DFT results

LAK + Boltzmann transport with a constant mean free path gives Be5Pd (No. 216) (geometry optimized at the r²SCAN level) (remark: the same calculation in r2SCAN missed its lab check) an ordinary weak-field Hall coefficient at 295 K (negative if electron-like) of 5.72 ×10⁻¹⁰ m³/C. PBEsol + Boltzmann transport with a constant mean free path gives CsCl-type osmium monosilicide (geometry optimized at the r²SCAN level) (remark: the same calculation in r2SCAN missed its lab check; the mean Hall coefficient's sign depends on the scattering that is assumed) an ordinary weak-field Hall coefficient at 295 K (negative if electron-like) of -1.97 ×10⁻¹⁰ m³/C. HSE06 + Boltzmann transport with a constant relaxation time predicts that CdRh2La2 (No. 127) (geometry optimized at the r²SCAN level) (remark: the same calculation in r2SCAN missed its lab check on Hall coefficients for a constant mean free path) has an ordinary weak-field Hall coefficient at 295 K (negative if electron-like) (field along a) of -2.89 ×10⁻¹⁰ m³/C, an ordinary weak-field Hall coefficient at 295 K (negative if electron-like) (field along c) of -11.4 ×10⁻¹⁰ m³/C and an ordinary weak-field Hall coefficient at 295 K (negative if electron-like) (averaged over directions) of -5.74 ×10⁻¹⁰ m³/C. r2SCAN + Boltzmann transport with a constant relaxation time gives Ti2InC (P63/mmc) (r2SCAN structure) (remark: this method missed its lab check on Hall coefficients for a constant mean free path; the mean Hall coefficient's sign depends on the scattering that is assumed; so anisotropic that a polycrystal's value can lie far from the mean) an ordinary weak-field Hall coefficient at 295 K (negative if electron-like) (field along a) of -7.67 ×10⁻¹⁰ m³/C, an ordinary weak-field Hall coefficient at 295 K (negative if electron-like) (field along c) of 1.19 ×10⁻¹⁰ m³/C and an ordinary weak-field Hall coefficient at 295 K (negative if electron-like) (averaged over directions) of -4.71 ×10⁻¹⁰ m³/C. r2SCAN + Boltzmann transport with electron-phonon scattering predicts that Pt2ScSi (No. 63) (axes a < c < b) (remark: this method missed its lab check on Hall coefficients for a constant mean free path; so anisotropic that a polycrystal's value can lie far from the mean) has an ordinary weak-field Hall coefficient at 295 K (negative if electron-like) (field along a) of 1.54 ×10⁻¹⁰ m³/C, an ordinary weak-field Hall coefficient at 295 K (negative if electron-like) (field along b) of 4.32 ×10⁻¹⁰ m³/C, an ordinary weak-field Hall coefficient at 295 K (negative if electron-like) (field along c) of 4.24 ×10⁻¹⁰ m³/C, an ordinary weak-field Hall coefficient at 295 K (negative if electron-like) (averaged over directions) of 3.37 ×10⁻¹⁰ m³/C and a phonon-limited Hall mobility at 295 K (from the means over directions) of 11 cm²/(V s). LAK + Boltzmann transport with a constant relaxation time predicts that Sc4NCl6 (Pbam) (r2SCAN structure, axes c < a < b) (remark: the same calculation in r2SCAN missed its lab check on Hall coefficients for a constant mean free path; so anisotropic that a polycrystal's value can lie far from the mean; numerically unsure, as it hardly conducts in one direction) has an ordinary weak-field Hall coefficient at 295 K (negative if electron-like) (field along a) of -24.8 ×10⁻¹⁰ m³/C, an ordinary weak-field Hall coefficient at 295 K (negative if electron-like) (field along b) of -24.7 ×10⁻¹⁰ m³/C, an ordinary weak-field Hall coefficient at 295 K (negative if electron-like) (field along c) of 97.6 ×10⁻¹⁰ m³/C and an ordinary weak-field Hall coefficient at 295 K (negative if electron-like) (averaged over directions) of 16.0 ×10⁻¹⁰ m³/C. r2SCAN with spin–orbit coupling + Boltzmann transport with a constant relaxation time predicts that delafossite palladium cobaltate (geometry optimized at the r²SCAN level) (remark: the same calculation in r2SCAN missed its lab check on Hall coefficients for a constant mean free path; the mean Hall coefficient's sign depends on the scattering that is assumed; so anisotropic that a polycrystal's value can lie far from the mean; numerically unsure, as it hardly conducts in one direction) has an ordinary weak-field Hall coefficient at 295 K (negative if electron-like) (field along a) of 6.70 ×10⁻¹⁰ m³/C, an ordinary weak-field Hall coefficient at 295 K (negative if electron-like) (field along c) of -2.53 ×10⁻¹⁰ m³/C and an ordinary weak-field Hall coefficient at 295 K (negative if electron-like) (averaged over directions) of 3.62 ×10⁻¹⁰ m³/C. LAK + Boltzmann transport with a constant mean free path predicts that PdLi2H2 (No. 139) (geometry optimized at the r²SCAN level) (remark: the same calculation in r2SCAN missed its lab check; so anisotropic that a polycrystal's value can lie far from the mean) has an ordinary weak-field Hall coefficient at 295 K (negative if electron-like) (field along a) of -6.74 ×10⁻¹⁰ m³/C, an ordinary weak-field Hall coefficient at 295 K (negative if electron-like) (field along c) of -8.68 ×10⁻¹⁰ m³/C and an ordinary weak-field Hall coefficient at 295 K (negative if electron-like) (averaged over directions) of -7.38 ×10⁻¹⁰ m³/C. HSE06 + Boltzmann transport with a constant mean free path gives Bi3Sr (No. 221) (geometry optimized at the r²SCAN level) (remark: the same calculation in r2SCAN missed its lab check; without dispersion, so weakly bound layers or chains may lie too far apart) an ordinary weak-field Hall coefficient at 295 K (negative if electron-like) of 1.33 ×10⁻¹⁰ m³/C. PBEsol + Boltzmann transport with a constant relaxation time gives Sr3Li2 (No. 136) (geometry optimized at the r²SCAN level) (remark: the same calculation in r2SCAN missed its lab check on Hall coefficients for a constant mean free path; the structure isn't fully relaxed; the mean Hall coefficient's sign depends on the scattering that is assumed) an ordinary weak-field Hall coefficient at 295 K (negative if electron-like) (field along a) of 8.22 ×10⁻¹⁰ m³/C, an ordinary weak-field Hall coefficient at 295 K (negative if electron-like) (field along c) of -14.0 ×10⁻¹⁰ m³/C and an ordinary weak-field Hall coefficient at 295 K (negative if electron-like) (averaged over directions) of 0.812 ×10⁻¹⁰ m³/C. PBEsol + Boltzmann transport with a constant relaxation time gives NiSrSi3 (No. 107) (geometry optimized at the r²SCAN level) (remark: the same calculation in r2SCAN missed its lab check on Hall coefficients for a constant mean free path) an ordinary weak-field Hall coefficient at 295 K (negative if electron-like) (field along a) of 2.29 ×10⁻¹⁰ m³/C, an ordinary weak-field Hall coefficient at 295 K (negative if electron-like) (field along c) of 2.60 ×10⁻¹⁰ m³/C and an ordinary weak-field Hall coefficient at 295 K (negative if electron-like) (averaged over directions) of 2.40 ×10⁻¹⁰ m³/C. LAK + Boltzmann transport with a constant relaxation time predicts that InAuY (No. 189) (geometry optimized at the r²SCAN level) (remark: the same calculation in r2SCAN missed its lab check on Hall coefficients for a constant mean free path; so anisotropic that a polycrystal's value can lie far from the mean) has an ordinary weak-field Hall coefficient at 295 K (negative if electron-like) (field along a) of 3.52 ×10⁻¹⁰ m³/C, an ordinary weak-field Hall coefficient at 295 K (negative if electron-like) (field along c) of 80.3 ×10⁻¹⁰ m³/C and an ordinary weak-field Hall coefficient at 295 K (negative if electron-like) (averaged over directions) of 29.1 ×10⁻¹⁰ m³/C.